Simulation summary

a mean-field microkinetic model on RPBE//rev-vdW-DF2 (worse than guessing on published processes) predicts that ScCl3/SiCl4/H2 thermal ALD of ScSi on Sc/Si-terminated ScSi(010), cell axes ordered c < a < b (doses: 10 Pa for 2 s then 100 Pa for 10 s then 100 Pa for 10 s, with 5 s purges) (remark: this model missed its lab check; the model has no silicide that is richer in Si; some by-products' volatility is assumed; saturation is unsure, as dense layers rebuild the surface; no growth of ScSi, with solid ScCl3 favoured; that may be false, as this functional puts deposition too far uphill) has a net Sc growth per cycle (100 °C) of 0.00 atoms/nm², a net Si growth per cycle (100 °C) of 0.00 atoms/nm², a net Sc growth per cycle (200 °C) of 0.00 atoms/nm² and a net Si growth per cycle (200 °C) of 0.00 atoms/nm². r2SCAN-D4//ωB97X-D3(BJ) gives the gas-phase dissociative electron attachment e⁻ + Hf(NMe2)3(O2CH) → Hf(NMe2)3⁻ + O2CH (remark: not checked against measurements) a thermochemical threshold energy at 0 K of 5.52 eV.